Simulation summary

ordered RbBr₀.₅I₀.₅ (space group P4/mmm)
functional: GGA-PBE
static dielectric constant: 10

InGaO3 (space group R3c)
functional: GGA-PBEsol
static dielectric constant: 15